Calculated properties

S2TlZr [P6_3/mmc]
functional: r2SCAN
formation energy: -1.4 eV per atom

MoSeO5 [Cm]
functional: r²SCAN+U
density: 3.60 g/cm³

Ba2PdWO6 [Fm-3m]
functional: r2SCAN
largest atomic moment: 1.27 μB
magnetisation: 0.00 T
lead of parallel spins over the best other order: -97.5 meV per magnetic atom

AuEu2Ga4Pd3 [P-4m2]
functional: r2SCAN
volume: 20 Å³ per atom

CO5V2 [C2/c]
functional: r2SCAN
formation energy: -2.2 eV per atom

F3HgO4Ta2 [I4/mmm]
functional: the learned potential PET-MAD, at its own relaxed structure and not DFT's
volume in a learned potential, at its own relaxed structure: 13.19 Å³ per atom
formation energy in a learned potential, at its own relaxed structures: -2.711 eV per atom
energy above rivals in a learned potential, at its own relaxed structures: 170 meV per atom

BaIn2O4 [P2_1/m]
functional: PBEsol, quasi-harmonic to first order
mean linear thermal expansion at 300 K by PBEsol: 9.3 10⁻⁶/K
mean linear thermal expansion from 300 to 1000 K by PBEsol: 10.4 10⁻⁶/K
mean Grüneisen parameter at 300 K by PBEsol: 1.28

TlAgHgO2 [C2/c]
functional: r²SCAN+rVV10
formation energy: -0.5 eV per atom

La2MnO6Si [R-3]
functional: r²SCAN+U
density: 6.51 g/cm³
energy above competing phases: 78 meV/atom

Be2CrO3 [P42/mmc]
functional: r²SCAN+U
magnetic moment: 0.0 μB per atom

H7KTc [I4/mmm]
functional: r2SCAN
formation energy: -0.1 eV per atom

pure-silica chabazite (SiO2) [R-3m]
functional: r2SCAN
magnetic moment: 0.0 μB per atom

Mg3SiS4Br2 [I41/amd]
functional: r2SCAN
magnetic moment: 0.0 μB per atom

LiO5V4 [I4/m]
functional: r²SCAN+U
largest atomic moment: 2.00 μB
magnetisation: 0.00 T
size of the spin polarisation at Fermi level: 0.0 %
lead of parallel spins over the best other order: -234 meV per magnetic atom

AsAt3Cd2Hg [Pmm2]
functional: r²SCAN+rVV10
calculated least direct gap: 0.94 eV

Mo2Na3O13W2 [I4/mmm]
functional: PBEsol
calculated band gap: 0.0 eV

double perovskite Cs2AgAsCl6 [Fm-3m]
functional: r2SCAN
volume: 28 Å³ per atom

HgO [Ibca]
functional: r²SCAN+D4
magnetic moment: 0.0 μB per atom

Zn3VSiN5 [P1]
functional: r2SCAN
calculated band gap: 1.8 eV

CuCr3O8 [C2/m]
functional: r2SCAN
formation energy: -1.8 eV per atom

As2LuSc [P-4m2]
functional: r2SCAN
density: 5.16 g/cm³
energy above competing phases: 518 meV/atom
cohesive energy: 4.65 eV/atom

GeO6Si2 [I2_12_12_1]
functional: PBE
volume: 16 Å³ per atom

Fe2O5P [C2/c]
functional: PBE0
formation energy: -2.1 eV per atom

BeGa2O4 [Fd-3m]
functional: PBE
calculated band gap: 3.7 eV